DFT results

We ran r2SCAN+rVV10 on monoclinic MnAlTe4 (P2/m, #10) and found that its largest on-site spin moment (sphere-integrated) is 3.48 Bohr magnetons.
When hexagonal Zr6VBi2 (P-62m, #189) is calculated with DFT-r2SCAN, the largest on-site spin moment (sphere-integrated) is 1.30 Bohr magnetons.